formula & system & method & remark & shortest Cl–Ru bond length to the surface [Å] & maximum bond length r_max(Cl–Ru_surf) [Å] & height z (z = 0 at the top heavy atom of the adsorbate-free surface) [Å] \\
\hline
adsorbate-free Ru (0001) facet & Cl atom (bonded to 3 Ru of the surface) of reacted Si(nPr)Cl3 (split into C3H7Cl2Si (on Ru) and Cl (on Ru)), coverage 0.99 × 10¹⁴ cm⁻² & r²SCAN+rVV10 & other products may be lower & 2.47 & 2.49 & 1.9 \\